clean Si(100)-p(2×2) surface with asymmetric dimers, S atom (in C2H5S; bonded to C, and to Si of the surface) of reacted EtSH (split into C2H5S (on Si) and H (on Si)), coverage 0.85 per nm²
functional: r2SCAN ΔSCF on r2SCAN+rVV10 geometries
remark: not checked against measurements; other products may be lower
ΔBE(S 2p3/2) vs. S bonded to H and C in EtSH(g): -1.98 eV
initial-state part of the S 2p3/2 shift (relative to S bonded to H and C in gaseous EtSH): 0.62 eV
final-state (screening) part of the S 2p3/2 shift (relative to S bonded to H and C in gaseous EtSH): -2.60 eV